Calculated properties

crystal & space group & theory & volume per atom [A^3/atom] \\
\hline
TiGeO$_{4}$ & Cmmm & r2SCAN+rVV10 & 9.8 \\